Calculated properties

Crystal; Space group; Case; Theory; Remark; Result
K2PdC2 (potassium palladium carbide); #164; (10-10) biaxial strain, ε∥ = -2.25%, ε⊥ = 0; PET-OMAD-S (machine-learned potential); -; "energy relative to the unstrained structure 13.35 meV atom⁻¹; mean in-plane stress (negative in compression) -4.271 GPa"
HT-clinoenstatite magnesium metasilicate; -; (001) biaxial strain, ε∥ = +3%, ε⊥ = 0; PW91; -; "energy relative to the unstrained structure 10.87 meV atom⁻¹; mean in-plane stress (negative in compression) 5.222 GPa"
In8P3As5; #6; biaxially strained by +2% in the (001) plane; GFN1-xTB (tight binding); -; "energy relative to the unstrained structure 6.128 meV atom⁻¹; mean in-plane stress (negative in compression) 1.792 GPa"
InGa5N6 (indium gallium nitride); #156; biaxially strained by +1.5% in the (0001) plane; GFN1-xTB (tight binding); -; "energy relative to the unstrained structure 3.603 meV atom⁻¹; mean in-plane stress (negative in compression) 2.763 GPa"
SiGe3; #187; +2% axial strain in the [1-100] direction; AM05; -; "energy relative to the unstrained structure 3.703 meV atom⁻¹; uniaxial stress (tension positive) 2.663 GPa"
AlGa3N4; P3m1; -2.25% uniaxial strain along [11-20], other dimensions held; PET-OMAD-S (machine-learned potential); -; "energy relative to the unstrained structure 6.167 meV atom⁻¹; uniaxial stress (tension positive) -7.941 GPa"
H2CdO2; #8; -1% axial strain in the [100] direction; PBEsol; -; "energy relative to the unstrained structure 0.137 meV atom⁻¹; uniaxial stress (tension positive) -0.395 GPa"
magnesium tin nitride; #156; biaxially strained by -3% in the (0001) plane; PBE; doubtful; energy relative to the unstrained structure 22.23 meV atom⁻¹
A-type lanthana; -; biaxially strained by +2% in the (0001) plane; PBE; -; "energy relative to the unstrained structure 8.404 meV atom⁻¹; mean in-plane stress (negative in compression) 4.049 GPa"
NbVN2; P3m1; -0.5% biaxial strain in the (0001) plane; PET-OMAD-S (machine-learned potential); -; "energy relative to the unstrained structure 0.920 meV atom⁻¹; mean in-plane stress (negative in compression) -3.128 GPa"
Bi4O4SeTe; C2/m; +3% uniaxial strain along [001], other dimensions held; MACE-MPA-0 (machine-learned potential); -; "energy relative to the unstrained structure 7.780 meV atom⁻¹; uniaxial stress (tension positive) 4.096 GPa"
K3NbO8 (potassium niobium oxide); #121; biaxially strained by +1.2% in the (100) plane; PBEsol; -; "energy relative to the unstrained structure 0.633 meV atom⁻¹; mean in-plane stress (negative in compression) 0.754 GPa"
HfTi3Si3Ge; #6; biaxially strained by -1.6% in the (010) plane; PET-OMAD-S (machine-learned potential); -; "energy relative to the unstrained structure 6.571 meV atom⁻¹; mean in-plane stress (negative in compression) -4.545 GPa"
HgZn3S4; P3m1; -1% biaxial strain in the (10-10) plane; PBEsol; -; "energy relative to the unstrained structure 1.716 meV atom⁻¹; mean in-plane stress (negative in compression) -1.232 GPa"
Al3P2As; Imm2; -1% uniaxial strain along [001]; PBEsol; -; "energy relative to the unstrained structure 0.528 meV atom⁻¹; uniaxial stress (tension positive) -0.763 GPa"
Ga5AlN6 (gallium aluminum nitride); #157; biaxially strained by +1.5% in the (0001) plane; PET-OMat-S (machine-learned potential); -; "energy relative to the unstrained structure 6.609 meV atom⁻¹; mean in-plane stress (negative in compression) 5.904 GPa"